When TlAsTe2 in R-3m, #166 is calculated with r2SCAN+rVV10, the static ε_r is 438.0.

We ran r2SCAN+rVV10 on cesium lead triiodide (CsPbI3) in Cmcm, #63 and found that its static ε_r is 16.1.

When LiThCuP2 in P3m1 is calculated with r2SCAN meta-GGA, the static ε_r is 22.7.

We ran r2SCAN meta-GGA on Zn2ScSbO6 in R3, #146 and found that its static ε_r is 18.5.